At the DFT (r2SCAN) level, a Ga DB backed by three N atoms near the interface of SiO2 with the polar faces of Al0.25Ga0.75N (0.6 Å into the Al0.25Ga0.75N from interface 1, the metal face, (0001), of Al0.25Ga0.75N against SiO2, total charge 0, reaction: among the atoms of Ga• + HF, a step that breaks O-H and forms O-H) (remark: one path at one site in one model; the reactants have a lower arrangement; not checked against measurements) shows an IS energy referenced to the separated reactants, neutral dangling bond and gas-phase HF of -1.02 eV.
At the r²SCAN + transition-state theory level, an O vacancy holding two H in amorphous In-Ga-Zn oxide (In:Ga:Zn = 3:1:1) (mean over sites) (remark: a learned potential made the glass; not checked against measurements) shows a log10 k, k in s⁻¹, for the lowest-barrier conversion of two H on metals into one H on metal and one hydroxyl, charge state 0, 100 °C of -1.9, a log10 k, k in s⁻¹, for the lowest-barrier conversion of two H on metals into one H on metal and one hydroxyl, charge state 0, 250 °C of 2.5 and a log10 k, k in s⁻¹, for the lowest-barrier conversion of two H on metals into one H on metal and one hydroxyl, charge state 0, 400 °C of 5.0.
At the ωB97M-V//ωB97X-D3(BJ) level, gas-phase ligand exchange between MoO2Br2 and SiH2I2 to form MoO2BrI and SiH2BrI (remark: not checked against measurements) shows a 298 K activation enthalpy for the singlet channel measured from the separated-reactant asymptote of 95.7 kJ/mol.
At the ωB97X-D3(BJ) level, the gas-phase reaction ZnCl2 + HCOOH → Zn(HCOO)Cl + HCl shows a length of the reacting Zn–Cl bond in the first reactant of 2.08 Å, a Mayer bond order in reactant 1 of the Zn–Cl bond involved in the reaction of 1.10, a Zn Hirshfeld charge (first reactant) of 0.56 e, a separation between the H and O atoms of the second reactant's reacting bond of 0.97 Å and a MBO of the reacting H–O bond in reactant 2 of 0.95.